Computed values

r2SCAN on r2SCAN+rVV10 geometries gives a surface Ru atom (bonded to 6 Al and 4 Ru, and to I of the adsorbate; 0.1 Å above the adsorbate-free surface's top heavy atom; one of 4 alike) beside intact adsorbed SiI4 on bare, unpassivated (110) RuAl (coverage 1.00 per nm²) (remark: at best metastable, as a reacted form is lower) a ground-state QTAIM charge of Ru of -1.59 e and a QTAIM charge of Ru in the presence of the core hole, including the hole's charge of -1.45 e.